Calculated properties

With VASP (PBEsol, Makov-Payne), we obtain for Al36Ga12N48:C at a strain of +1% a depth of the (+1/−1) charge-state transition level of 0.334 eV, an effective correlation energy U of -0.238 eV and a defect photoionization energy of 1.85 eV.